Calculated properties

compound & space group & system & method & remark & result \\
\hline
gas-phase dissociative ionization e⁻ + AlMeI → AlMe⁺ + I + 2 e⁻ & - & - & r2SCAN-D4//ωB97X-D3(BJ) & not checked against measurements & thermochemical threshold E$_{th}$(0 K) 10.06 eV \\
LaIr2 & Fd-3m & r2SCAN structure & PBEsol & - & ρ₀ × λ, isotropic constant electron mean free path 30.6 ×10⁻¹⁶ Ω m² \\
a-InGaZnO$_4$ (low density, 5.24 g/cc) & - & O atom (bonded to 1 In, 1 Ga and 1 Zn; 2.89 Å from the defect) at an O vacancy holding two H (charge 0; as two H on metals; the missing O was bonded to 2 Ga and 2 Zn; nearest metals Ga at 1.8 Å, Zn at 2.1 Å, Ga at 2.7 Å, Zn at 2.7 Å and Zn at 3.6 Å) & HSE06 on r2SCAN geometries & such values missed their lab check; a learned potential made the glass; includes a lasting rearrangement of the glass & oxygen-17 quadrupolar coupling C_Q 3.58 MHz \\
HexSH adsorbed on bare monoclinic WO3(001) & - & coverage 0.92 per nm², intact & r2SCAN+rVV10 & - & total Bader charge summed over the adsorbate atoms, net of nuclear charge 0.18 e; shift in the local vacuum level above the surface upon adsorption -0.88 eV \\
3R-MoS2 & R3m & Cl on S's site, on the 3a site with 3 Mo neighbours at a mean 2.40 Å & r2SCAN+rVV10 with HSE06 band edges & this method missed its lab check & upper limit of the stable charge-state range 1 e \\
amorphous SiO$_2$ after drying (1.4 free OH/nm², with strained, exposed Si) & - & band of the symmetric Hf-Cl stretch of Cl bonded to Hf (one mode per cell) at the reacting site after the step O-H* + HfCl4 → O-HfCl3* + HCl, 1.5 nm² cell & PBEsol & such values missed their lab check in r2SCAN+rVV10; one small patch, and a learned potential made the glass; the product may have lower forms & harmonic vibrational frequency 377 cm-1 \\
pair of neutral As and Hf atoms in vacuum & - & lowest electronic state found, head-on collision, by centre-of-mass energy & scalar-relativistic Hartree-Fock & not checked against measurements; lacks spin-orbit coupling, which matters here & turning-point distance for a collision energy of 1 eV 2.025 Å; turning-point distance for a collision energy of 3 eV 1.899 Å; turning-point distance for a collision energy of 10 eV 1.687 Å; turning-point distance for a collision energy of 30 eV 1.434 Å; turning-point distance for a collision energy of 100 eV 1.143 Å \\
C & Fd$\bar{3}$m & titanium interstitial (Ti$_{i}$) & r2SCAN with HSE06 band edges & a lower state may be missing & upper limit of the stable charge-state range 2 e; lowest stable charge state q -2 e \\
Al(CH$_3$CH(CH$_2$)CH$_3$)2F* on CoAl(110) with mixed Al/Co termination & - & - & rev-vdW-DF2 & some starts fell apart, so it may be short-lived & change in zero-point energy upon adsorption -0.09 eV; q$_{Bader}$(ads) -0.24 e; ΔΦ$_{ads}$ at an area of 1.6 nm² per adsorbate -0.29 eV; harmonic ν$_{max}$ of the adsorbate 3031 cm-1 \\
single indium solute atom on a substitutional site 4.6 Å below the (10$\bar{1}$0) surface of ruthenium & - & - & BEEF-vdW on rescaled rev-vdW-DF2 geometries & the same calculation in rev-vdW-DF2 missed its lab check on pure metals & substitution energy of In for Ru (In referenced to gas-phase InH$_3$ minus 3/2 H$_2$, Ru to solid Ru) -0.94 eV \\
OH-terminated amorphous HfO$_2$ (6.7 OH nm⁻²) & - & benzaldehyde adsorbed, 1.19 nm² cell & transition-state theory on rev-vdW-DF2//r2SCAN+rVV10 & not checked against measurements; one patch of a glass that a learned potential made & Arrhenius E$_a$ for molecular desorption at 250 °C 1.02 eV; lg(k$_{des}$/s⁻¹), molecular desorption, T = 150 °C 5.8; lg(k$_{des}$/s⁻¹), molecular desorption, T = 250 °C 8.2; lg(k$_{des}$/s⁻¹), molecular desorption, T = 350 °C 9.7; lg(k$_{des}$/s⁻¹), molecular desorption, T = 450 °C 10.8 \\
gas-phase dissociative electron attachment e⁻ + EtSH → CH3CHSH⁻ + H & - & parent molecule: ethanethiol & CCSD(T)//ωB97X-D3(BJ) & not checked against measurements & thermochemical threshold E$_{th}$(0 K) 3.45 eV \\
4H-SiC & P6$_3$mc & substitutional boron impurity at the silicon site (B$_{Si}$), 4H polytype, hexagonal (h) Si site, charge -1, no free-carrier scattering, 1e20 defects/cm³, averaged over directions & HSE06 (partly with r2SCAN force constants) + T-matrix and Boltzmann transport & the same calculation in r2SCAN missed its lab check on dopants that give free carriers; the defect's scattering is probably a little low & lattice thermal conductivity κ$_L$ at 200 K 786 W m-1 K-1; lattice thermal conductivity κ$_L$ at 400 K 259 W m-1 K-1; lattice thermal conductivity κ$_L$ at 600 K 156 W m-1 K-1 \\
pristine C54 TiSi$_2$(001) & - & surface Ti atom (bonded to 7 Si, and to N and Ta of the adsorbate; 0.1 Å above the adsorbate-free surface's top heavy atom) beside reacted Ta(NtBu)(NEt2)3 (split into C12H29N3Ta (on Si and Ti) and C4H10N (on Si and Ti)), coverage 0.64 per nm² & RPBE ΔSCF on r2SCAN+rVV10 geometries & its lab check passed, but had no case like this; the thin slab distorts; the surface is metastable, as it has a lower form; other products may be lower & Ti 2p3/2 relative binding energy (substrate line set to zero) 0.51 eV \\
Heusler SnNi$_2$Li & - & r2SCAN structure & LAK + Boltzmann transport with a constant mean free path & the same calculation in r2SCAN missed its lab check; the lattice has imaginary phonons at 295 K in one or more functionals & apparent Hall density at T = 295 K based on the magnitude of the average R$_H$ 53.5 ×10²² cm⁻³; Hall mobility at 295 K divided by the mean free path in nm 0.158 cm²/(V s) \\
ReOF$_4$⁺ formation from gaseous ReOF$_5$⁺ by neutral loss of F & - & - & ωB97M-V//ωB97X-D3(BJ) & not checked against measurements & ΔE$_{diss}$(0 K) 0.34 eV \\
Ag in place of one Si atom 4.1 Å below the Si-terminated NbSi2(10-12) surface & - & - & r2SCAN+rVV10 on rescaled rev-vdW-DF2 geometries & the same calculation in rev-vdW-DF2 missed its lab check on pure metals & E$_{sub}$ (Ag replacing Si, solid Ag and Si as references) 2.61 eV \\
hydrogen interstitial defect in amorphous In-Ga-Zn oxide of metal composition In:Ga:Zn = 1:1:2 & - & Fermi level at the conduction band minimum, against ½H2 & HSE06 & a learned potential made the glass; not checked against measurements & σ(E$_f$) over sites, q = +1 0.22 eV; site-to-site spread (1σ) in the formation energy of the -1 state with only the hydride counted for the -1 state 0.28 eV \\
gas-phase reaction Hf(CH3)2Cp2 + Si(OH)(CH3)(OSiH3)2 → Hf(OSi(CH3)(OSiH3)2)(CH3)Cp2 + CH4 & - & second reactant: a molecular model of a silanol beside a methyl; surface modeled: a low-k organosilicate & PW6B95-D3(BJ)//ωB97X-D3(BJ) & not checked against measurements & activation enthalpy ΔH‡ at 298 K for the singlet pathway from isolated reactants -8.0 kJ/mol \\
gas-phase reaction AsMe2(CF3) → AsMe2 + CF3 & - & - & ωB97M(2)//PBE0-D3(BJ) & - & BDE_298 289.1 kJ/mol \\
gaseous RhF(NH2)⁺ & - & triplet, cation of: amidofluororhodium & PBE0-D3(BJ)//ωB97X-D3(BJ) & the singlet is spin-contaminated, so the true gap may differ much; a ground state's spin is unsure & singlet–triplet electronic energy gap (E$_S$ − E$_T$) 0.08 eV \\
adsorbed Ir(CH$_3$CH(CH$_2$)CH$_3$)F$_5$ on the aluminum/iridium-terminated (110) surface of IrAl & - & - & rev-vdW-DF2 & this method missed its lab check; a bond is so stretched that an adsorbate may be little more than its pieces; some starts fell apart, so it may be short-lived & formation energy referenced to solid Ir and gas-phase CH$_4$, HF and H$_2$ 2.83 eV \\
the reaction Al(CH3)2Cl* → Al(CH3)Cl* + CH3* on Mo(111) & - & - & r2SCAN+rVV10//rev-vdW-DF2 & this method puts whole depositions too far uphill & reaction energy for separately adsorbed reactants and products 0.07 eV \\
vacant O site near the interface of (001)-oriented monoclinic HfO$_2$ on amorphous SiO$_2$ & - & 0.7 Å into the monoclinic HfO2 from interface 1, at a site bonded to 2 Hf & HSE06 & one site in one model; this method missed its lab check & effective correlation energy U for defect charge q = +1 0.60 eV \\
rutile CoF$_2$ & - & - & optB88-vdW//rev-vdW-DF2 & not checked against measurements; open d shells are described poorly without a U & Gibbs formation energy at 200 °C under 1 bar F$_2$, from solid Co, harmonic phonons -1.652 eV atom⁻¹; Gibbs formation energy at 300 °C under 1 bar F$_2$, from solid Co, harmonic phonons -1.601 eV atom⁻¹; Gibbs formation energy at 400 °C under 1 bar F$_2$, from solid Co, harmonic phonons -1.551 eV atom⁻¹ \\
β-Si3N4 & P63/m & B on Si's site next to interstitial H, in its lowest form at each charge & r2SCAN & the pair may not be bound; not checked against measurements & lowest principal elastic dipole moment at charge -2 and E$_F$ = E$_v$ (positive sign: defect expands the lattice) -8.0 eV; intermediate principal double-force moment of the defect (elastic dipole, positive = expansive), charge -2, Fermi level at the top of the valence band -0.6 eV; highest principal component of the elastic dipole tensor, P$_{max}$ (charge state -2, Fermi level at the valence band maximum, positive for expansion of the host) 6.7 eV \\
gas-phase dissociative ionization e⁻ + ZrCl2(OiPr) → ZrCl2⁺ + OiPr + 2 e⁻ & - & - & B2GP-PLYP-D3(BJ)//ωB97X-D3(BJ) & not checked against measurements & thermochemical threshold E$_{th}$(0 K) 12.71 eV \\
vdW heterobilayer (top layer PtSe$_2$, bottom layer ZrS$_2$, 0° twist, AbC AbC stacking) & - & sites lettered from the bottom, anions in capitals, strained to a common lattice & optB86b-vdW & not checked against measurements; sensitive to the choice of valence shells & interlayer separation measured between the facing planes of atoms 2.886 Å \\
amorphous multicomponent oxide with In, Ga and Zn cations in a mole ratio of 1:3:6 & - & Zn atom (bonded to 3 O; to 4 O without the defect; 2.29 Å from the defect) at an O vacancy holding one H (charge -1; as H on metal; the missing O was bonded to 1 In, 1 Ga and 2 Zn; nearest metals Ga at 1.9 Å, Zn at 2.0 Å, Zn at 2.3 Å, In at 2.9 Å and Zn at 3.5 Å) & r2SCAN & such values missed their lab check; a learned potential made the glass; it may ionize in a larger cell; metals trap two of the electrons, and in HSE06 such forms are almost never as stable as charge +1 & electric quadrupole interaction constant C_Q(⁶⁷Zn) 49.0 MHz; quadrupolar asymmetry parameter η$_Q$ 0.46 \\
gaseous Nb(NMe2)⁺ & - & quartet, cation of: (dimethylamido)niobium & ωB97X-D3(BJ) & - & Hirshfeld charge q(Nb) 0.85 e; Hirshfeld charge on the NMe2 ligand 0.15 e; Nb Hirshfeld spin population 2.94; Hirshfeld α − β electron population of the N(CH₃)₂ fragment 0.06 \\
ZnO & P6$_3$mc & O monovacancy at an I₂-type intrinsic stacking fault on the (0001) plane, charge 0 & r2SCAN & - & ΔV$_{rel}$ at a site remote from the fault plane -9.7 Å³ \\
gaseous PFBr & - & name: bromofluorophosphorus & binary-encounter-Bethe (BEB) theory on Hartree-Fock orbitals with an ωB97M-V threshold & not checked against measurements & total electron-impact ionization cross section at 70 eV 7.78 Å²; total electron-impact ionization cross section at 100 eV 7.50 Å²; total electron-impact ionization cross section at 200 eV 5.90 Å²; total electron-impact ionization cross section at 500 eV 3.46 Å²; total electron-impact ionization cross section at 1000 eV 2.09 Å² \\